DFT results

crystal; space group; system; method; remark; result
Ti₂SiC MAX phase; -; Al interstitial; r²SCAN; sensitive to the k-mesh; single-Al insertion potential -0.43 V
Ge1 In2 N4 Zn1; I4̄2m, #121; Al interstitial; r²SCAN; with one Ge atom pushed out of its site, may include the filling of a band; single-Al insertion potential -0.65 V
C1 Nb1 Ti3; C2/m, #12; Al interstitial; r²SCAN; with one Nb atom pushed out of its site; "single-Al insertion potential -0.33 V; lattice volume expansion due to a single aluminum interstitial 19.3 Å^3"
Ca1 Gd4 O7; P1̄, #2; Al interstitial; r²SCAN; -; "single-Al insertion potential -1.22 V; lattice volume expansion due to a single aluminum interstitial 10.7 Å^3; change in total magnetic moment of the cell on adding one Al atom -1 Bohr magnetons"